DFT results

a free-standing (111) slab of polar orthorhombic (Pca21) HfO2 with 5 cation layers ([001] polar axis, 1×2 in-plane supercell, 1 extra O²⁻ on the positive surface and 1 missing from the negative surface per 90 Å²) was studied in one-shot HSE06 on r²SCAN+rVV10 orbitals and geometries (remark: not checked against measurements; the k-mesh can miss a band edge), where its E_vac − E_CBM at the positive polar face equals 2.38 eV and its Eea (negatively polarised face) equals 1.97 eV.